First-principles data

PuAl2 (Fd-3m); MACE-MPA-0 (machine-learned potential) (remark: not the ground state); arithmetic mean of the Voigt and Reuss shear moduli 46.56 GPa; E_VRH 117.5 GPa; elastic tensor component C11 161.5 GPa; elastic tensor component C12 42.53 GPa; elastic tensor component C44 39.49 GPa; ν_H 0.262
Cu; CHGNet 0.3.0 (machine-learned potential); arithmetic mean of the Voigt and Reuss shear moduli 31.10 GPa; E_VRH 87.97 GPa; elastic tensor component C11 188.8 GPa; elastic tensor component C12 161.9 GPa; elastic tensor component C44 53.96 GPa; ν_H 0.414; vs expt.: shear modulus = 48.3 GPa (293 K, isotropic aggregate), Young's modulus = 117 GPa (hard temper), C11 = 168 GPa (fcc, single crystal, 298 K), C12 = 121.4 GPa (fcc), C44 = 75 GPa (single crystal, 300 K), Poisson's ratio = 0.34 (isotropic)
LuAu2Sn intermetallic (Fm-3m, No. 225); MACE-MPA-0 (machine-learned potential); arithmetic mean of the Voigt and Reuss shear moduli 15.13 GPa; E_VRH 43.10 GPa; elastic tensor component C11 102.6 GPa; elastic tensor component C12 91.45 GPa; elastic tensor component C44 28.70 GPa; frequency of the highest optical mode at Γ in the computed cell 107.4 cm^-1
RuNi3Cu3 intermetallic (I4mm, No. 107); MACE-MPA-0 (machine-learned potential); arithmetic mean of the Voigt and Reuss shear moduli 67.76 GPa; E_VRH 180.6 GPa; elastic tensor component C11 281.7 GPa; elastic tensor component C12 108.4 GPa; elastic tensor component C13 152.7 GPa; elastic tensor component C33 223.9 GPa
Au5Cu3 (I4mm); PET-MAD-S 1.6 (machine-learned potential); arithmetic mean of the Voigt and Reuss shear moduli 32.53 GPa; E_VRH 90.04 GPa; elastic tensor component C11 166.9 GPa; elastic tensor component C12 113.0 GPa; elastic tensor component C13 115.6 GPa; elastic tensor component C33 145.2 GPa
NbCo4Ag5 (P4/mmm); PET-OMat-S (machine-learned potential); arithmetic mean of the Voigt and Reuss shear moduli 36.47 GPa; E_VRH 99.82 GPa; elastic tensor component C11 219.3 GPa; elastic tensor component C12 75.00 GPa; elastic tensor component C13 102.0 GPa; elastic tensor component C33 150.9 GPa
NbFe3 intermetallic (Pm-3m, No. 221), on the lattice of VFe3; MACE-MPA-0 (machine-learned potential); arithmetic mean of the Voigt and Reuss shear moduli 92.29 GPa; E_VRH 250.7 GPa; elastic tensor component C11 356.4 GPa; elastic tensor component C12 264.8 GPa; elastic tensor component C44 147.1 GPa; ν_H 0.358
hafnium platinum silicide (HfPtSi) (P-62m, No. 189), on the lattice of TiPtSi; SevenNet-l3i5 (machine-learned potential); arithmetic mean of the Voigt and Reuss shear moduli 82.72 GPa; E_VRH 225.4 GPa; elastic tensor component C11 369.8 GPa; elastic tensor component C12 212.2 GPa; elastic tensor component C13 234.2 GPa; elastic tensor component C33 362.1 GPa